Calculated properties

| compound | space group | system | measured | method | remark | result |
|---|---|---|---|---|---|---|
| Ir | P63/mmc, No. 194 | (0001) surface, 15.5 Å film | Ir (Fm-3m): work function 5.3 eV (clean surface in vacuum) | DFT (PBEsol) | - | work function 5.67 eV |
| BaSrTl2I6 | R3 | neutral Ba-on-Tl antisite (site 2 of 2), 30-atom cell | - | hybrid DFT (HSE06) | - | mean outward shift of the defect site's first shell of neighbours -0.112 Å; largest shift of a host atom 1.043 Å |
| ordered Hf0.625Zr0.375C | P3m1, No. 156 | Ta atom occupying a Zr lattice site (Ta_Zr) (site 2 of 3), 1 in 9 | - | hybrid DFT (HSE06) | doubtful | density of states within about 0.4 eV of the Fermi level 0.198 states/eV per atom |
| Ta6Ru7 | R-3m | (10-11) surface, 13.1 Å film | - | hybrid DFT (HSE06) | doubtful: it includes the strain energy of another functional's geometry | surface energy 2.55 J/m² |
| Pd3Tl2Se2 | R-3m, No. 166 | neutral vacant Pd site (Va_Pd), 28-atom cell | - | DFT (r2SCAN) | - | density of states within about 0.4 eV of the Fermi level 0.488 states/eV per atom |
| Ta3W4Mo | P4/mmm, No. 123 | Zr atom occupying a Ta lattice site (Zr_Ta) (site 2 of 2), 1 in 12 | - | PBEsol+DMFT | - | largest lasting moment of a d shell in the paramagnet 0.016 μB; largest instantaneous moment of a d shell 1.723 μB |
| La3P2S | P-3m1 | neutral P vacancy, 54-atom cell, from the pure elements | - | rMS-RPBEl | doubtful: it includes the strain energy of another functional's geometry | defect formation energy 3.79 eV |
| MgZr4Cu | P4/mmm | Al substituting for Mg, 1 in 4 | - | DFT (r2SCAN) | - | density of states within about 0.4 eV of the Fermi level 0.828 states/eV per atom |
| Nb4InSiC2 | P-6m2, No. 187 | neutral interstitial Nb (Nb_i), 32-atom cell | - | DFT (r2SCAN) | - | largest shift of a host atom 1.922 Å |
| Cs3RbGe2Cl6Br2 | Amm2, No. 38 | - | - | rSCAN | doubtful: it includes the strain energy of another functional's geometry | energy of formation -1.65 eV per atom |
| Ti3Ta2Nb2N7 | Cm, No. 8 | neutral vacant Ti site (Va_Ti) (site 1 of 3), 42-atom cell | - | HSE03 | - | density of states within about 0.4 eV of the Fermi level 0.370 states/eV per atom |
| ZrCrAlC | P-6m2 | - | - | DFT (r2SCAN) | - | net moment 0.42 μB per atom |